Calculated properties

compound, space group, system, functional, remark, result, observed
CrTi₃CN, No. 38, -, PBEsol, -, density of states within about 0.2 eV of the Fermi energy 0.542 states/eV per atom; spin polarization around the Fermi energy -7.74 %; maximum spin magnetic moment on a single atom 0.402 μ_B, -
Sn₂Fe₃, No. 166, -3% (0001) biaxial strain, mBEEF, -, density of states within about 0.2 eV of the Fermi energy 0.394 states/eV per atom; spin polarization around the Fermi energy -7.79 %; maximum spin magnetic moment on a single atom 2.282 μ_B, "unstrained Sn2Fe3 (rhombohedral, R-3m): ordered moment = 2.02 μB (for Fe, 4.2 K)"
Mn₃CrTa₂, No. 166, 120° spin configuration, AM05, doubtful, density of states within about 0.2 eV of the Fermi energy 1.732 states/eV per atom, -
LaAu2Cd2, I4/mmm, -, AM05, -, density of states within about 0.2 eV of the Fermi energy 0.494 states/eV per atom, -
Pt₄Ni₃Co, No. 139, -, MS0, -, density of states within about 0.2 eV of the Fermi energy 0.624 states/eV per atom; spin polarization around the Fermi energy -46.18 %; maximum spin magnetic moment on a single atom 2.234 μ_B, -
NbMo7, P4/mmm, at 5 GPa, revTPSS, -, density of states within about 0.2 eV of the Fermi energy 0.533 states/eV per atom, -
LuGeTeO₆, No. 149, -, r2SCAN+rVV10, "doubtful: the average over energy may be far from the value at the Fermi level itself, and can even change the other way", density of states within about 0.2 eV of the Fermi energy 0.456 states/eV per atom, -
InSe, Pm-3m, on the lattice of InTe, PBEsol, -, density of states within about 0.2 eV of the Fermi energy 0.643 states/eV per atom; ⟨v_F⟩ 5.732 10⁵ m/s, -
CuNiPdY₃Si₃, No. 174, +1.2% (0001) biaxial strain, r2SCAN+rVV10, -, density of states within about 0.2 eV of the Fermi energy 0.286 states/eV per atom; E(ε) − E(0) 2.368 meV/atom; average of the two in-plane principal stresses (tension taken as positive) 1.859 GPa, -
Sb₂RuFeO₆, No. 8, uniaxially strained by -4.5% along [100], PBEsol, -, density of states within about 0.2 eV of the Fermi energy 0.641 states/eV per atom; spin polarization around the Fermi energy -38.64 %; maximum spin magnetic moment on a single atom 3.661 μ_B; E(ε) − E(0) 8.515 meV/atom; tension-positive uniaxial stress -4.584 GPa, -
YbPt, Pm-3m, -, r2SCAN, "doubtful: the average over energy may be far from the value at the Fermi level itself, and can even change the other way", density of states within about 0.2 eV of the Fermi energy 9.296 states/eV per atom, -
Nb₃Si₂, No. 127, -0.8% (100) biaxial strain, r2SCAN, -, density of states within about 0.2 eV of the Fermi energy 0.636 states/eV per atom; E(ε) − E(0) 2.437 meV/atom; average of the two in-plane principal stresses (tension taken as positive) -2.902 GPa, -